Computed values

Nb2W2S5Te2Se in Pm, no. 6 by r2SCAN+D3(BJ) => energy of mixing ΔE_mix (reference states: Nb2W2S5Se3 and Nb2W2S5Te3, both in space group Pm) -0.143 meV atom⁻¹